DFT results

SiO2 on Si(001), Si dangling bond (backed by three Si, a model of the Pb1 centre) with added CH3 near the interface, 0.7 Å into the Si from interface 2
functional: HISS
remark: one site in one model; the site was built around H, so may be tight; a lower structure may be missing; not checked against measurements
E_bind (>0 = bound) relative to free CH3•, charge 0 before and after: 2.90 eV
binding energy (positive if bound) relative to a free CH3 radical (Fermi level at the VBM of Si): 2.90 eV
binding energy (positive if bound) relative to a free CH3 radical (Fermi level at mid-gap of Si): 2.90 eV
binding energy (positive if bound) relative to a free CH3 radical (Fermi level at the CBM of Si): 2.78 eV